We ran HSE06 on tetragonal SnSi$_{2}$ (tin silicide) [I4$_{1}$/amd] (-0.8% equibiaxial strain in (110)) and found that its calculated energy band gap is 0.55 eV. We ran SOGGA on rhombohedral CsOsF$_{6}$ (cesium osmium fluoride) [R-3m] ([1-100]–[11-20] shear strain: +3.6%) and found that its calculated energy band gap is 1.23 eV.